DFT results

Formula	Space group	System	Theory	Remark	Work function φ [eV]
GaMgSc (10-10) surface	P6_3/mmc	t_film = 16.4 Å	r2SCAN+SOC	-	3.84
Ni3Sc2Y (110) surface	P4/mmm	t_film = 4.5 Å	HSE06	-	2.96
Ir2CoZn	I-4m2	(100) surface, 5.5 Å film	HSE12s	doubtful	4.74
BaPtSrZn (11-20) surface	R3m	t_film = 8.9 Å	rMS-RPBEl	-	2.44